* monoclinic Sr2ZrSnO6 (P21/c, No. 14): SevenNet-l3i5+D3(BJ) (machine-learned potential) enthalpy of formation -2.86 eV per atom